First-principles data

crystal  symmetry  system  theory  remark  result
α-Al2O3  R-3c, #167  Hf_Al–La_Al complex, charge +2, spin 1/2, about C1 symmetry, nucleus: Al with 6 O at 1.78 to 2.03 Å, 1.97 Å from the atom with the most spin  HSE06  the isotropic part lacks core polarization  isotropic hyperfine parameter a for ²⁷Al -13.6 MHz; b(²⁷Al) = (A_∥ − A_iso)/2 0.65 MHz
aqueous-phase H2O2/HCl oxidation of the Si–Si bond in a SiH(SiH3)F-SiH3 cluster representing silicon  -  +3 explicit H2O, [preassociated etchant] = 1 M, stepwise oxidation  LC-ωPBE-D3(BJ)/SMD//B3LYP-D4  this method missed its lab check; in ωB97M-V/SMD it lies below a neighboring minimum, so is no barrier from that side  free energy of TS1 (Si–O formation with H transfer) relative to the isolated reactants at 25 °C 55.5 kJ/mol
clean C54-TiSi2(001) slab  -  Mo atom (in C6MoO5; bonded to 6 C) of reacted Mo(CO)6 (split into C6MoO5 (on Si and Ti) and O (on Si and Ti)), adsorption density 0.64 nm⁻²  r2SCAN+rVV10  the thin slab distorts; the surface is metastable, as it has a lower form; other products may be lower  shortest Mo-C bond distance 2.01 angstrom; longest Mo–C bond length 2.28 angstrom; z − z(top heavy atom of the adsorbate-free surface) 3.0 angstrom
B–O bond scission by HF(aq) in the B(OH)2-OSi(OH)3 cluster model of borosilicate glass  -  extra explicit waters: 2, etchant: 1 M, mechanism: associative  DLPNO-CCSD(T)/CBS//B3LYP-D4 plus ωB97M-V/SMD solvation  this method missed its lab check; in ωB97M-V/SMD it lies below a neighboring minimum, so is no barrier from that side  Gibbs free energy of the second transition state (H transfer) relative to the separated reactants at 25 °C 41.1 kJ/mol
the gas-phase protolysis SnCl4 + PH3 → Sn(PH2)Cl3 + HCl  -  -  CCSD(T)//ωB97X-D3(BJ)  -  enthalpy change from reactants to products at 298 K 24.1 kJ/mol
wurtzite AlN  -  Ca_Al–H_i complex, charge -1, spin 1/2, about Cs symmetry, nucleus: Al with 4 N at 1.82 to 1.91 Å, 3.91 Å from the atom with the most spin, mean of 2 alike  HSE06  this charge is never the stable one  ²⁷Al C_Q -4.21 MHz; η_Q 0.86; Voronoi atomic spin population ρ 0.015 electrons; s contribution to the site's PAW-sphere spin magnetisation 0.004 electrons; spin-up minus spin-down p occupation in the atom's PAW sphere 0.008 electrons; d-orbital spin population in the atom's PAW sphere 0.003 electrons
Si vacancy with added 3 H near the interface of nitrided SiO2 on 4H-SiC(11-20)  -  interface 1, 2.2 Å inside the 4H-SiC  r2SCAN  one site in one model; this method missed its lab check  N-H bond distance, charge state 0 1.012 angstrom; N-H stretch harmonic vibrational frequency in the 0 charge state 3545 cm^-1; anharmonic N-H stretch wavenumber, charge state 0 3400 cm^-1; harmonic N-D stretch wavenumber at charge state 0 2590 cm^-1; anharmonic N–D stretching-mode wavenumber (q = 0) 2512 cm^-1
bcc W symmetric tilt Σ9 (114)/[1-10] GB with S solute  -  solute coverage of one atom per 0.85 nm²  r2SCAN  only its sign was checked against measurements  solute-induced change in the work of separation per solute atom in the Rice-Wang model, solute staying where cleavage leaves it (negative = embrittling) -1.97 eV; W_sep(segregated) − W_sep(clean), as-cleaved solute position -0.37 J/m^2
4H-SiC  P63mc, #186  Ta_Si center, 4H polytype, charge -1, spin 1, on the quasi-cubic site of Si, about C3v symmetry, nucleus: Si with 4 C at 1.84 to 1.92 Å, 2.89 Å from the atom with the most spin, mean of 3 alike  r2SCAN on HSE06 geometries  the isotropic part lacks core polarization  isotropic hyperfine constant a(²⁹Si) -27.2 MHz; ²⁹Si dipolar hyperfine coupling T (A∥ = a_iso + 2T) -0.55 MHz
Os  P63/mmc, #194  interstitial fluorine (F_i) diffusion, highest-lying saddle-point configuration for fluorine migration in the [001] direction, 6-fold coordinated by osmium  r2SCAN  -  F Bader charge -0.77 e; V_Bader(F) 6.5 Å³
gaseous LaEt3  -  name: triethyllanthanum  ωB97X-D3(BJ)  -  zero point energy (ZPE) 5.083 eV
dimerized Si0.5Ge0.5(100) with OH at the Si end and H at the Ge end of each dimer, on alternating sides of the row  -  etch step (*GeH)(*Si)2Si(OH) + HF(g) + HF(g) → (*GeH)(*Si)2SiF + HF(g) + H2O(g) (HF replacing OH, with a second HF as the proton's relay), attack on the 1.66 Å bond of Si, initial distances to O, Si, Si and Ge of 1.66, 2.35, 2.36 and 2.47 Å respectively, 1.22 nm² slab cell  HSE06-D3(BJ)//r2SCAN+rVV10  not checked against measurements; one random arrangement of the alloy  E_coads (both molecules before reaction, negative when bound) -1.32 eV; reaction energy from separated reactants to separated products -0.36 eV; reaction energy before product desorption (relative to isolated reactants) -1.11 eV; energy to remove the two co-adsorbed product molecules to the gas phase 0.75 eV
O vacancy with added H near the HfO2/GaN(0001) interface  -  0.8 Å into amorphous HfO2 from interface 1 (Ga face, (0001), of GaN)  TASK  one site in one model; a metastable level in HSE06; the passivant doesn't stay bonded at the defect; includes a wider rearrangement of the stack; the same calculation in HSE06 missed its lab check  E(+3/+2) − E_V, with E_V of GaN 1.63 eV
a-In–Ga–Zn–O with cation ratio In:Ga:Zn = 5:1:6  -  In atom (bonded to 5 O at 2.03 to 2.50 Å), pristine, quenched model 6  LAK on r2SCAN geometries  such values missed their lab check, which had only other elements; a learned potential made the glass  ¹¹⁵In C_Q 282 MHz
the aqueous cleavage of the Si-N bond of Si(OSiH3)2(NH2)-NHSiH3 (a cluster model of silicon oxynitride) by two HF  -  3 further explicit waters, etchant at 1 mol/L, its parts already together, associative path  r2SCAN-D4/SMD//B3LYP-D4  this method missed its lab check; probably overstates the barrier, as another protonated group would leave first; rough, as its top isn't a saddle; ωB97M-V's Si-N barriers are far below those from measured etch rates  ΔG‡ at 25 °C (maximum rise in G from the reactants or any prior minimum) 26.0 kJ/mol; log10 of the pseudo-first-order Eyring rate constant per bond in s⁻¹ at 25 °C and 1 mol/L preassociated etchant 8.2
reaction chd* → cyclo[CH2CHCHCHCHCH]* + H* on Ru(0001) precovered with 1.3 cod per nm²  -  1.59 nm² cell, chd: 1,3-cyclohexadiene, cod: 1,5-cyclooctadiene  optB88-vdW//rev-vdW-DF2  the same calculation in rev-vdW-DF2 missed its lab check on clean surfaces' barriers; any barrier to entering the layer is left out  apparent activation barrier, referenced to the gas-phase reactant -1.87 eV